DFT results

tetragonal PaTa₂B₃O₁₂ (I4₁/amd); r2SCAN; net magnetic moment μ 0.00 μ_B/atom
hexagonal BaGa₁₂O₁₉ (P6₃mc); r2SCAN; net magnetic moment μ 0.00 μ_B/atom
rhombohedral MgSc₃Ti₉N₁₄ (R3); r2SCAN; net magnetic moment μ 0.00 μ_B/atom
hexagonal ordered Hf₂In₀.₅Ga₀.₅C (P6̄m2); r2SCAN; net magnetic moment μ 0.00 μ_B/atom
VRuIr6 (Immm); r2SCAN; net magnetic moment μ 0.04 μ_B/atom
trigonal Sc₆Sb₂SeBr₆ (P3̄1m); r2SCAN; net magnetic moment μ 0.00 μ_B/atom
ScAlO3 (P21/c); r2SCAN; net magnetic moment μ 0.00 μ_B/atom
triclinic ordered Sn₀.₈Si₀.₂Te (P1); r2SCAN+rVV10; net magnetic moment μ 0.00 μ_B/atom